Computed values

RPBE//rev-vdW-DF2 gives the reaction MoCl5* → MoCl4* + Cl* on Si-terminated Mo3Si(110) precovered with 3.0 N(CH3)2 per nm² (1.35 nm² cell) (remark: the layer rearranges into a higher form than its reference, and a lower one may exist) an activation barrier from the adsorbed reactant of 0.27 eV, an energy of the transition state relative to the gas-phase reactant of -0.32 eV and an energy of the transition state less that on the clean surface, both relative to the gas of 1.43 eV.
PBEsol on rescaled RPBE geometries gives sulfur in an interstitial position (S(i)) in cobalt metal (Co) in Fm-3m (ferromagnetic, most stable site, S next to 6 Co, S taken from S2 gas) (remark: not checked against measurements) a solution energy (without zero-point energy) of 0.68 eV and a solution energy (with zero-point energy from RPBE) of 0.73 eV.
r2SCAN meta-GGA predicts that an O atom (bonded to 1 In and 2 Ga; 3.63 Å from the defect) at an O vacancy holding two H (charge +2; as one H on metal and a hydroxyl; the missing O was bonded to 1 In and 2 Ga; nearest metals Ga at 1.9 Å, In at 2.2 Å, Ga at 2.5 Å, Ga at 2.8 Å and Ga at 3.6 Å) in amorphous oxide of In and Ga in the atomic ratio 1:2 (remark: not checked against measurements; a learned potential made the glass; without the cell's charged background, about 0.2 eV higher per unit of positive charge; with the core hole its sign may differ) has an initial-state O 1s binding-energy shift (relative to its element's mean in the defect-free film) of 0.12 eV and an initial-state O 1s binding-energy shift (relative to the same atom without the defect) of 0.22 eV.
DFT-LDA predicts that planar-constrained hexagonal h-AlN with 4.17% of the cations replaced by B and 4.17% by La (stress-free, one quasi-random Al44B2La2N48 cell) (remark: the same calculation in HSE06 missed its lab check) has a calculated band gap (counting any defect levels) of 2.55 eV.
r²SCAN on HSE06 geometries gives a pair made of nitrogen replacing oxygen and magnesium replacing hafnium (NO–MgHf) in baddeleyite-type hafnium(IV) oxide (charge 0, spin 1/2, on the O site with 3 Hf at a mean 2.08 Å, about C1 symmetry, nucleus: Hf with 6 O at 2.09 to 2.19 Å and 1 N at 2.21 Å, 2.21 Å from the atom with the most spin) (remark: the isotropic part lacks core polarization) an isotropic ¹⁷⁷Hf hyperfine coupling a of -26.6 MHz and an axial ¹⁷⁷Hf hyperfine coupling b (A∥ = a + 2b) of -0.91 MHz.
DFT (PBEsol) predicts that interfacial Sc in the Mo(110)/N-TiN(111) coincidence interface (N-terminated TiN) (one solute atom per 0.98 nm², matched at 14:13 surface cells, rotated by 0.8°, TiN strained by 0.2% and -2.7%) (remark: the same calculation in r2SCAN missed its lab check; an idealized interface, with no sites tried inside the TiN; the fracture surfaces are metastable) has a Rice-Wang change in the work of separation per solute atom (negative if embrittling) (solute on the Mo fracture surface) of 0.20 eV.
HSE06 hybrid DFT gives a pair made of hydrogen in an interstitial position and germanium replacing silicon (H(i)–Ge(Si)) in 4H-carborundum (on the quasi-cubic site of Si, net spin 0 μB at charge +1 and 1 μB at charge 0, in a metastable form at charge +1) (remark: one charge is never the lowest (negative U); such values missed their lab check) a relaxation energy (charge +1, from the geometry of charge 0) of 2.61 eV.
r²SCAN-D4/SMD//B3LYP-D4 predicts that acid hydrolysis with H3O⁺ of the Si–H bond of SiH2(SiH3)–H, a Si cluster model, in water (3 further explicit waters, etchant at 1 mol/L, direct path with no adduct) (remark: this method missed its lab check; the change with temperature is unreliable; probably too high, as the hydronium must stay beside the bond) has a log10 of the Eyring rate per bond in s⁻¹ (80 °C, 1 mol/L of etchant) of -6.3 and a log10 of the Eyring rate per bond in s⁻¹ (160 °C, 1 mol/L of etchant) of -4.4.
binary-encounter-Bethe (BEB) theory on G0W0 levels//ωB97X-D3(BJ) predicts that gaseous Hnacnac (name: N,N'-dimethyl-2,4-pentanediimine (enamine)) (remark: not checked against measurements) has an electron energy at the peak of the ionization cross section of 72 eV.
r²SCAN-D4//ωB97X-D3(BJ) predicts that gas-phase CuI + (CH3)2NNH2 ⟶ Cu(CH3N(CH3)NH) + HI (remark: the same calculation in ωB97M-V missed its lab check on transition metals' reaction enthalpies) has a reaction enthalpy at 298 K of 122.2 kJ/mol.
PBEsol ΔSCF on r²SCAN+rVV10 geometries predicts that a C atom (bonded to 3 H and N; one of 2 alike) of intact adsorbed (3-dimethylaminopropyl)dimethylindium on clean (111) surface of copper (coverage 1.14 per nm²) (remark: its lab check passed, but had no case like this; partly dissociated, with a bond stretched by over 18%; at best metastable, as a reacted form is lower) has a core-level C 1s binding energy (from the Fermi level, calibrated to one measured line) of 285.17 eV.
r²SCAN on r²SCAN+rVV10 geometries predicts that the reaction Se-Se + CH3OH → Se-OCH3 + H-Se of one molecule with one Se-Se bond in GeSe2 in the amorphous state (at one 2.38 Å bond picked for a low transition state, with the attacked Se bonded to 1 Ge and 1 Se, and the leaving Se to 1 Ge and 1 Se at an angle of 96° to the bond) (remark: barely checked against measurements; a learned potential made the glass; probably about 0.2 eV too low, to judge by coupled cluster on molecules; a higher saddle may lie on the way; counted from a lower form of the glass) has a transition-state energy (relative to the free gas and the empty glass) of 1.72 eV.
PBE0-D3(BJ) on r²SCAN+rVV10 geometries predicts that one triplet O2 molecule in amorphous Hf2Si2O5N2 (at one cell's lowest site, centred 2.35 Å from the nearest atom of the undisturbed glass, closest contact O to Hf 2.07 Å) (remark: not checked against measurements; a learned potential made the glass; the search can miss sites where the gas takes an electron or reacts; the gas is partly an ion, which semilocal DFT favours; some of the gas's spin passes to the glass) has a solution energy (from the free gas, negative if bound) of 0.60 eV.
r²SCAN+rVV10 on rescaled r²SCAN geometries gives Cl trapped at a vacancy of O in iridium(IV) oxide (IrO2) in P42/mnm (Cl next to 3 Ir and 5 O, including the vacancy's formation, Cl taken from Cl2 gas, removed O referred to the pure element) (remark: not checked against measurements) a solution energy (without zero-point energy) of 3.03 eV and a solution energy (with zero-point energy from r2SCAN) of 3.08 eV.
optB88-vdW//rev-vdW-DF2 predicts that the reaction SiH3N(CH3)2* → SiH2N(CH3)2* + H* on Co/Si-terminated CoSi(100) precovered with 2.6 acac per nm² (1.56 nm² cell, acac: acetylacetonate) (remark: the same calculation in rev-vdW-DF2 missed its lab check on clean surfaces' barriers; it may split as it lands) has an activation barrier from the adsorbed reactant of 0.23 eV.
r²SCAN+rVV10 predicts that the band of the symmetric B-H stretch of BH2 bonded to B and N (2 modes per cell) at the reacting site after the step N-H* + B2H6 → N-B2H5* + H2 on (0001) surface of β-Si3N4 bearing 6.0 NH2 and 6.0 NH per square nanometer (1.5 nm² cell) (remark: not checked against measurements; the product may have lower forms) has an infrared intensity (per cell, field normal to the surface) of 19 km/mol.